compound & space group & system & functional & result \\
\hline
Cs2BaW2O8 & C2/c & temperature: 300 & Boltzmann equation in PET-MAD, on a structure that the potential relaxed and DFT didn't & mean frequency-normalised phonon linewidth at 300 K from MLIP-based Boltzmann transport 11.93 % \\
nickel oxide (NiO) & Fm-3m, #225 & temperature: 300 & Boltzmann equation in PET-OMat, on a structure that the potential relaxed and DFT didn't & mean frequency-normalised phonon linewidth at 300 K from MLIP-based Boltzmann transport 2.20 %; off-diagonal fraction κ_OD/κ_L at 300 K (phonon Boltzmann transport, MLFF) 1.00 %; fractional four-phonon scattering rate Γ_4/Γ_tot of heat-carrying phonons at 300 K from the Boltzmann transport equation (BTE) using an ML interatomic potential 15.0 %; phonon mean free path at which the normalized cumulative κ_L reaches 0.5 (BTE with an MLFF, T = 300 K) 156.0 nm \\
Cs2Ni2(SeO4)3 & P213, #198 & temperature: 300 & Boltzmann equation in PET-OMat, on a structure that the potential relaxed and DFT didn't & mean frequency-normalised phonon linewidth at 300 K from MLIP-based Boltzmann transport 5.87 %; off-diagonal fraction κ_OD/κ_L at 300 K (phonon Boltzmann transport, MLFF) 49.90 %; fractional four-phonon scattering rate Γ_4/Γ_tot of heat-carrying phonons at 300 K from the Boltzmann transport equation (BTE) using an ML interatomic potential 13.8 %; phonon mean free path at which the normalized cumulative κ_L reaches 0.5 (BTE with an MLFF, T = 300 K) 14.0 nm \\
Mg3VO4 & Pm-3m, #221 & temperature: 300 & Boltzmann equation in PET-OMat, on a structure that the potential relaxed and DFT didn't & mean frequency-normalised phonon linewidth at 300 K from MLIP-based Boltzmann transport 1.05 %; off-diagonal fraction κ_OD/κ_L at 300 K (phonon Boltzmann transport, MLFF) 2.06 %; fractional four-phonon scattering rate Γ_4/Γ_tot of heat-carrying phonons at 300 K from the Boltzmann transport equation (BTE) using an ML interatomic potential 9.8 %; phonon mean free path at which the normalized cumulative κ_L reaches 0.5 (BTE with an MLFF, T = 300 K) 45.7 nm \\
CdInTeI & R3m & temperature: 300 & Boltzmann equation in PET-MAD, on a structure that the potential relaxed and DFT didn't & mean frequency-normalised phonon linewidth at 300 K from MLIP-based Boltzmann transport 10.20 % \\
AgBaCdAlTe4 & P31, #144 & temperature: 300 & Boltzmann equation in PET-MAD, on a structure that the potential relaxed and DFT didn't & mean frequency-normalised phonon linewidth at 300 K from MLIP-based Boltzmann transport 8.40 % \\
K2ZnV2O7 & P42/mnm, #136 & temperature: 300 & Boltzmann equation in PET-MAD, on a structure that the potential relaxed and DFT didn't & mean frequency-normalised phonon linewidth at 300 K from MLIP-based Boltzmann transport 11.17 % \\
CsCuF3 & I4/mcm, #140 & temperature: 300 & Boltzmann equation in PET-OMat, on a structure that the potential relaxed and DFT didn't & mean frequency-normalised phonon linewidth at 300 K from MLIP-based Boltzmann transport 5.08 %; off-diagonal fraction κ_OD/κ_L at 300 K (phonon Boltzmann transport, MLFF) 10.98 %; fractional four-phonon scattering rate Γ_4/Γ_tot of heat-carrying phonons at 300 K from the Boltzmann transport equation (BTE) using an ML interatomic potential 18.5 %; phonon mean free path at which the normalized cumulative κ_L reaches 0.5 (BTE with an MLFF, T = 300 K) 3.2 nm \\
Cs2KGaS3 & P21/c & temperature: 300 & Boltzmann equation in PET-MAD, on a structure that the potential relaxed and DFT didn't & mean frequency-normalised phonon linewidth at 300 K from MLIP-based Boltzmann transport 9.81 % \\
MgMnAl2O6 & R3, #146 & temperature: 300 & Boltzmann equation in PET-OMat, on a structure that the potential relaxed and DFT didn't & mean frequency-normalised phonon linewidth at 300 K from MLIP-based Boltzmann transport 0.91 %; off-diagonal fraction κ_OD/κ_L at 300 K (phonon Boltzmann transport, MLFF) 1.99 %; fractional four-phonon scattering rate Γ_4/Γ_tot of heat-carrying phonons at 300 K from the Boltzmann transport equation (BTE) using an ML interatomic potential 3.0 %; phonon mean free path at which the normalized cumulative κ_L reaches 0.5 (BTE with an MLFF, T = 300 K) 43.9 nm \\
GdCuO2 & R-3m, #166 & temperature: 300 & Boltzmann equation in PET-OMat, on a structure that the potential relaxed and DFT didn't & mean frequency-normalised phonon linewidth at 300 K from MLIP-based Boltzmann transport 2.97 %; off-diagonal fraction κ_OD/κ_L at 300 K (phonon Boltzmann transport, MLFF) 0.83 %; fractional four-phonon scattering rate Γ_4/Γ_tot of heat-carrying phonons at 300 K from the Boltzmann transport equation (BTE) using an ML interatomic potential 17.0 %; phonon mean free path at which the normalized cumulative κ_L reaches 0.5 (BTE with an MLFF, T = 300 K) 138.4 nm \\
LiMoO2 & R-3m, #166 & temperature: 300, grain: 20 & Boltzmann equation in PET-OMat, on a structure that the potential relaxed and DFT didn't & mean frequency-normalised phonon linewidth at 300 K from MLIP-based Boltzmann transport 13.94 % \\
K10Zn4Ge4SeS16 & R3m, #160 & temperature: 300 & Boltzmann equation in PET-MAD, on a structure that the potential relaxed and DFT didn't & mean frequency-normalised phonon linewidth at 300 K from MLIP-based Boltzmann transport 14.24 % \\
gamma-nickel orthosilicate & - & temperature: 300 & Boltzmann equation in PET-OMat, on a structure that the potential relaxed and DFT didn't & mean frequency-normalised phonon linewidth at 300 K from MLIP-based Boltzmann transport 1.08 %; off-diagonal fraction κ_OD/κ_L at 300 K (phonon Boltzmann transport, MLFF) 1.90 %; fractional four-phonon scattering rate Γ_4/Γ_tot of heat-carrying phonons at 300 K from the Boltzmann transport equation (BTE) using an ML interatomic potential 3.2 %; phonon mean free path at which the normalized cumulative κ_L reaches 0.5 (BTE with an MLFF, T = 300 K) 92.2 nm \\
CsSrBiO3 & P213, #198 & temperature: 300 & Boltzmann equation in PET-MAD, on a structure that the potential relaxed and DFT didn't & mean frequency-normalised phonon linewidth at 300 K from MLIP-based Boltzmann transport 10.13 % \\
CsRbWO2F4 & Ama2 & temperature: 300 & Boltzmann equation in PET-MAD, on a structure that the potential relaxed and DFT didn't & mean frequency-normalised phonon linewidth at 300 K from MLIP-based Boltzmann transport 8.00 % \\
Mg2NiO3 & C2/m, #12 & temperature: 300 & Boltzmann equation in PET-OMat, on a structure that the potential relaxed and DFT didn't & mean frequency-normalised phonon linewidth at 300 K from MLIP-based Boltzmann transport 1.20 %; fractional four-phonon scattering rate Γ_4/Γ_tot of heat-carrying phonons at 300 K from the Boltzmann transport equation (BTE) using an ML interatomic potential 6.3 %; phonon mean free path at which the normalized cumulative κ_L reaches 0.5 (BTE with an MLFF, T = 300 K) 58.1 nm \\
Cs2CdGeTe4 & C2/c, #15 & temperature: 300 & Boltzmann equation in PET-MAD, on a structure that the potential relaxed and DFT didn't & mean frequency-normalised phonon linewidth at 300 K from MLIP-based Boltzmann transport 11.34 % \\
K2TiC3N6 & R-3c, #167 & temperature: 300 & Boltzmann equation in PET-MAD, on a structure that the potential relaxed and DFT didn't & mean frequency-normalised phonon linewidth at 300 K from MLIP-based Boltzmann transport 11.89 % \\
boron oxide (B2O3) & Pnn2, #34 & temperature: 300 & Boltzmann equation in PET-MAD, on a structure that the potential relaxed and DFT didn't & mean frequency-normalised phonon linewidth at 300 K from MLIP-based Boltzmann transport 17.80 % \\
KBeHCl2 & Pnma & temperature: 300 & Boltzmann equation in PET-MAD, on a structure that the potential relaxed and DFT didn't & mean frequency-normalised phonon linewidth at 300 K from MLIP-based Boltzmann transport 8.17 % \\
CaCuPt2O6 & Cmmm, #65 & temperature: 300 & Boltzmann equation in PET-OMat, on a structure that the potential relaxed and DFT didn't & mean frequency-normalised phonon linewidth at 300 K from MLIP-based Boltzmann transport 0.88 %; off-diagonal fraction κ_OD/κ_L at 300 K (phonon Boltzmann transport, MLFF) 0.71 %; fractional four-phonon scattering rate Γ_4/Γ_tot of heat-carrying phonons at 300 K from the Boltzmann transport equation (BTE) using an ML interatomic potential 8.0 %; phonon mean free path at which the normalized cumulative κ_L reaches 0.5 (BTE with an MLFF, T = 300 K) 107.1 nm \\
AgZnAuSiTe4 & I-4, #82 & temperature: 300 & Boltzmann equation in PET-OMat, on a structure that the potential relaxed and DFT didn't & mean frequency-normalised phonon linewidth at 300 K from MLIP-based Boltzmann transport 9.56 % \\
BaSr5O6 & P4/mmm, #123 & temperature: 300 & Boltzmann equation in PET-MAD, on a structure that the potential relaxed and DFT didn't & mean frequency-normalised phonon linewidth at 300 K from MLIP-based Boltzmann transport 8.12 % \\